Simulation summary

Within BEEF-vdW, trigonal Au₃In₄Sb₂ (#156) is found to have a DOS near EF (about ±0.4 eV) of 0.357 states/eV per atom.